First-principles data

Calculations on conversion of the ring species cyclo[CCCH2CHCHCHCHCH2]* to cyclo[CCCH2CHCHCHCHCH]* with release of H* onto Al/Ir-terminated IrAl(110) with rev-vdW-DF2 yield a C-H distance in the transition state (breaking bond) of 1.53 Å, a magnitude of the transition state's imaginary frequency (rigid slab) of 864 cm-1, a net Bader charge on the adsorbate in the transition state of -1.20 e and a zero-point correction to the forward barrier of -0.19 eV. With ωB97M-V/SMD//B3LYP-D4, we obtain for the second intermediate in the aqueous cleavage of the Si-O bond of Si(OSiH3)(OH)F-OSiH3 (a cluster model of SiO2) by HF with H3O⁺ (3 further explicit waters, etchant at 1 mol/L, its parts already together, associative path; at this point: adduct) a Si-O Wiberg bond order (bond to the leaving group) of 0.41, an intrinsic atomic orbital charge on the central Si of 1.99 e and an intrinsic atomic orbital charge on the leaving O of -0.85 e. Calculations on gaseous WO2Br2 (name: dibromodioxotungsten) with ωB97M-V without VV10//ωB97X-D3(BJ) (remark: not checked against measurements) yield a mean static electronic polarizability of 12.7 Å³. Calculations on an N atom (bonded to 2 C and Zr, and to Si of the surface; one of 3 alike) of intact adsorbed ZrCp(NMe2)3 on (111)-oriented CoSi2 with a bare surface ending in the atomic planes Si, Co, Si (surface concentration Γ = 0.91 nm⁻²) with r²SCAN ΔSCF on r²SCAN+rVV10 geometries (remark: not checked against measurements) yield a core-level N 1s binding-energy shift (relative to N bonded to 2 C and Zr in gaseous ZrCp(NMe2)3, after adding the adsorbate-free surface's work function) of 1.39 eV, an initial-state part of the N 1s shift (relative to N bonded to 2 C and Zr in gaseous ZrCp(NMe2)3, after adding the adsorbate-free surface's work function) of 3.46 eV and a final-state (screening) part of the N 1s shift (relative to N bonded to 2 C and Zr in gaseous ZrCp(NMe2)3, after adding the adsorbate-free surface's work function) of -2.07 eV. With transition-state theory on optB88-vdW//r²SCAN+rVV10, we obtain for the reaction [C5H7O2]* + Hf(NMe2)4 → NMe2* + [C5H7O2]Hf(NMe2)3* (Hf(NMe2)4 = tetrakis(dimethylamido)hafnium) at a full inhibitor layer of acetylacetone (enol) (bound by Hacac + OH* → C5H7O2* + H2O; 3.3 per nm²), less one molecule per cell, on amorphous HfO2 with 6.7 OH per nm² (1.19 nm² cell, gas at 10 Pa) (remark: not checked against measurements; from a constrained structure, not a true saddle; one patch of a glass that a learned potential made; other bonds change too; the constraint may raise the top; the product can fall back, so it assumes a further step that takes 1 s; with estimated vibrations) a log10 of the net rate per site in s⁻¹, ignoring competing reactions (150 °C) of -19.0, a log10 of the net rate per site in s⁻¹, ignoring competing reactions (250 °C) of -18.8 and a log10 of the net rate per site in s⁻¹, ignoring competing reactions (350 °C) of -19.1. Calculations on the gas-phase dissociation SiH(NEt2)2⁺ → Si(NEt2)2 + H⁺ with ωB97M-V//ωB97X-D3(BJ) (remark: not checked against measurements) yield a dissociation energy at 0 K of 10.13 eV. Calculations on the reaction F* + H* → HF(g) (recombinative desorption) at an atom of a step's edge and a top atom bonded to it (Si-F and C-H) on otherwise H-covered 4H-SiC(000-1) with bilayer steps (2.62 nm² cell) with r²SCAN+rVV10 yield a zero-point correction to the reaction energy (to the separated products) of -0.12 eV. With r²SCAN ΔSCF, we obtain for O on F's site next to a vacancy of F in CaF2 (Fm-3m) (charge 0, atom: O with 4 Ca at 2.21 to 2.29 Å and 4 F at 2.85 Å, part of the defect) (remark: such values missed their lab check) a core-level O 1s binding-energy shift (relative to O on F's site at charge -1) of 0.70 eV, an initial-state part of the O 1s shift (relative to O on F's site at charge -1) of 0.77 eV and a final-state (screening) part of the O 1s shift (relative to O on F's site at charge -1) of -0.07 eV.